DFT results

LaLuAl2O6 (Imm2); DFT-LDA; theoretical minimum direct energy gap 4.364 eV
2H-CuInO2 (P63/mmc), +1.2% biaxial strain in the (0001) plane; HSE06 hybrid DFT; theoretical minimum direct energy gap 2.374 eV